DFT results

- Co4In3Sn3 (space group P2/c): r²SCAN mean Co-site bond distance (CN = 11) 2.749 Å